[SevenNet-0 (machine-learned potential)] Li₂NbS₆Ta in R3: formation energy per atom = -0.95 eV atom⁻¹
[DFT (PBEsol)] Mo₃Se₄Te₄V in Cm (remark: doubtful: it includes the strain energy of another functional's geometry): formation energy per atom = -0.49 eV atom⁻¹